DFT results

| formula | space group | method | remark | compression modulus [GPa] |
|---|---|---|---|---|
| HfCrC2 | P4/mmm, no. 123 | PET-OMat-S (machine-learned potential) | not the ground state | 232 |